Computed values

We ran r2SCAN+rVV10 on MnAl2Te4 (I-4, tetragonal) and found that its rigidity modulus is 17.7 GPa, its Young's modulus of elasticity is 45.0 GPa, its transverse contraction ratio is 0.27, its ρ is 4.67 g/cm³, its modulus of hydrostatic compression is 33.0 GPa and its universal elastic anisotropy (AU) is 0.93. When Ni2CoGe (I4/mmm, tetragonal) is calculated with r2SCAN, the Ge 4p electron count per atom (filled states) is 3.2 and the occupied Ge 4p band centre relative to EF is -4.96 eV. We ran r2SCAN on CoNi2 (C2/c, monoclinic) and found that its shortest Co–Co distance is 2.44 Å and its shortest Ni–Ni distance is 2.45 Å. When CdCoPu2O8 (Cmmm, orthorhombic) is calculated with r2SCAN+U, the average QTAIM atomic volume of Cd is 13.8 Å³, the average QTAIM atomic volume of Co is 9.4 Å³, the average QTAIM atomic volume of Pu is 14.3 Å³ and the average QTAIM atomic volume of O is 13.1 Å³.